Crystal  Space group  Theory  Result
Cr5Ge3B  P63/mcm  r²SCAN  site moments (Ge) -0.11 μB; site moments (B) -0.21 μB
I6MnRb2  Fm-3m  r²SCAN+U+rVV10  site moments (Mn) 4.13 μB; site moments (I) -0.14 μB
Rb4LiPa3S8  R-3m  r²SCAN+rVV10  site moments (Pa) 1.01 μB
C2FeNb4  Cmcm  r²SCAN  site moments (Fe) 2.07 μB
K2LiNpBr6  P21/c  r²SCAN+U  site moments (Np) 3.77 μB
Cd3Na3O8Ru  R-3m  r²SCAN  site moments (Ru) 0.73 μB
ClEuHfO3  C2/m  r²SCAN  site moments (Eu) 5.94 μB; site moments (Cl) -0.04 μB
Al11Sc9Zr4  Cmmm  r²SCAN  site moments (Zr) 0.06 μB